[r²SCAN] ScHfV2Si2 in I4mm: ρ = 6.49 g/cc, formation energy with respect to competing phases = 52 meV per atom, cohesive energy per atom = 5.53 eV/atom, DOS at the Fermi level = 0.70 per eV per atom
[r²SCAN] Ca3SnSe4 in I4132: ρ = 4.31 g/cc, formation energy with respect to competing phases = 38 meV per atom, cohesive energy per atom = 4.27 eV/atom
[r²SCAN] Mo5Ge3 in I4/mcm: ρ = 9.64 g/cc, formation energy with respect to competing phases = 47 meV per atom, cohesive energy per atom = 5.08 eV/atom, DOS at the Fermi level = 0.53 per eV per atom
[r²SCAN+rVV10] geikielite (MgTiO3) in R-3: ρ = 3.93 g/cc, formation energy with respect to competing phases = -29 meV per atom, cohesive energy per atom = 6.35 eV/atom [experimental value: density = 4 g/cm³ (hexagonal, approximate)]
[r²SCAN] Ca2ScHfSb2 in P-4m2: ρ = 5.66 g/cc, formation energy with respect to competing phases = 111 meV per atom, cohesive energy per atom = 4.13 eV/atom, DOS at the Fermi level = 0.28 per eV per atom
[r²SCAN+rVV10] monoclinic SnSi2O6 in C2/c: ρ = 4.17 g/cc, formation energy with respect to competing phases = 51 meV per atom, cohesive energy per atom = 5.99 eV/atom
[r²SCAN] orthorhombic W2AlB4 in Immm: ρ = 10.98 g/cc, formation energy with respect to competing phases = 145 meV per atom, cohesive energy per atom = 6.51 eV/atom, DOS at the Fermi level = 0.20 per eV per atom
[r²SCAN+rVV10] rhombohedral KLuS2 (potassium lutetium sulfide) in R-3m: ρ = 4.74 g/cc, formation energy with respect to competing phases = -198 meV per atom, cohesive energy per atom = 5.06 eV/atom